Simulation summary

At the HSEsol level, RbAgHgTe2 [Cccm] shows a calculated least direct gap of 1.33 eV, a density of 6.75 g/cm³ and an energy above competing phases of 15 meV/atom. At the hybrid DFT (HSE06) level, Si2CNF [P3m1] shows a calculated least direct gap of 5.05 eV. At the hybrid DFT (HSE06) level, CsLa2CuSe6 [C2/m] shows a calculated least direct gap of 1.56 eV. According to hybrid DFT (HSE06), SrTaF7 [P2_1/m] has a calculated least direct gap of 7.98 eV.